Calculated properties

Task: estimate the vdW-DF result for LiMg in P-6m2 (remark: doubtful).
Answer: mean Fermi speed 8.533 10⁵ m/s